DFT results

| formula | system | method | Cu–O coordination distance for the bound carboxyl group [angstrom] | length of the shortest Cu–OH₂ bond [angstrom] | longest Cu–O(H2O) bond [angstrom] |
|---|---|---|---|---|---|
| aqueous [Cu(C3H5O3)(H2O)2] | distorted T-shaped, singlet, ligand bound by 1 carboxyl O, protonated at alcohol O; ligand, in any protonation state: L-lactate | B3LYP-D4/C-PCM with no outer waters | 1.917 | 1.966 | 2.366 |